We ran MS1 on an As atom occupying a Si lattice site (site 3 of 5) in Ge$_{3}$Si$_{5}$Sn$_{8}$ (space group Pm) (1/10 substitution) and found that its density of states within about 0.4 eV of the Fermi level is 0.135 states/eV per atom.

When a W atom occupying an In lattice site in CuAu-ordered copper indium sulfide (space group P$\bar{4}$m2) (1/8 substitution) is calculated with DFT-r2SCAN, the net spin moment of the cell is 1 μB and the largest spin moment on one atom is 0.600 μB.

We ran BEEF-vdW on the (001) facet of zirconium iridium phosphide (Zr$_{2}$IrP) (space group P2$_{1}$/m) (7.1 Å thick film) and found that its work function is 2.82 eV.

When the (010) facet of scandium hafnium nitride (Sc$_{5}$HfN$_{6}$) (space group C2/m) (4.7 Å thick film) is calculated with PET-OMat-S (machine-learned potential), the surface energy is 2.76 J/m2.

When Zr10MoW (space group P-1) is calculated with PET-OMat-S (machine-learned potential), the formation energy is 0.05 eV/atom.

When an In atom occupying a Sn lattice site (site 6 of 7) in GeSi$_{6}$Sn$_{7}$ (space group R3m) (1/21 substitution) is calculated with DFT-PBEsol (remark: doubtful: it relaxed to a cell whose proportions differ from the given one's by over 8%), the density of states within about 0.4 eV of the Fermi level is 0.181 states/eV per atom.

When La$_{6}$GaSn$_{2}$ intermetallic (space group P$\bar{6}$2m) is calculated with DFT-r2SCAN, the lattice constant a is 8.293 Å, the lattice constant c is 4.888 Å, the density is 6.505 g/cm³, the mean distance to the nearest neighbour is 3.252 Å and the shortest distance between two atoms is 3.042 Å.

When the (10-10) surface of ScCu3Ga2 (space group P63/mmc) (3.6 Å film) is calculated with DFT-r2SCAN (remark: doubtful), the density of states within about 0.2 eV of the Fermi level is 0.660 states/eV per atom.

When a S atom occupying a P lattice site (site 6 of 6) in indium gallium aluminum phosphide (InGa$_{3}$Al$_{2}$P$_{6}$) (space group Pmm2) (doped with 8.33% sulfur) is calculated with DFT-r2SCAN, the lattice constant a is 3.896 Å, the lattice constant b is 3.937 Å, the lattice constant c is 16.56 Å, the mean distance from the doped site to its 4 nearest neighbours is 2.437 Å and the change in volume per atom is 0.001 %.

When a neutral Al monovacancy (site 2 of 2) in Al$_{2}$As$_{5}$Ga$_{4}$P (space group R3) (supercell size: 48 atoms) is calculated with DFT-HSE06 (remark: doubtful), the net spin moment of the cell is 3 μB.

When iridium indium selenide (Ir$_{4}$InSe$_{8}$) (space group I$\bar{4}$m2) is calculated with HSEsol, the density of states within about 0.4 eV of the Fermi level is 0.482 states/eV per atom.

When Ca2Mn2CuNiAs4 (space group I212121) is calculated with DFT-PBEsol, the density of states within about 0.4 eV of the Fermi level is 0.657 states/eV per atom, the spin polarisation near the Fermi level is -30.48 %, the largest spin moment on one atom is 3.171 μB and the energy of mixing from Ca2Cu3NiAs4 and Ca2Mn3NiAs4 in the P-4m2 structure is -24.26 meV/atom.

We ran DFT-r2SCAN on the strontium tungstate (010) surface (space group P2/c) (11.6 Å thick film) and found that its ionization energy is 7.21 eV.

When a neutral C interstitial in Ta6NbMo (space group Cmmm) (32-atom cell, from the pure elements) is calculated with TM (remark: doubtful: it includes the strain energy of another functional's geometry), the formation energy is -1.19 eV.

We ran vdW-DF-C09 on the (110) facet of Hf$_{2}$Nb$_{2}$Zn intermetallic (space group I4/mmm) (9.4 Å thick film) and found that its work function is 4.00 eV.

When a neutral P antisite on the N site in Al$_{2}$Ga$_{2}$NP$_{3}$ (space group R3m) (supercell size: 32 atoms) is calculated with DSH, the theoretical widest gap near the Fermi level is 0.572 eV and the theoretical gap between filled and empty levels is 0.572 eV.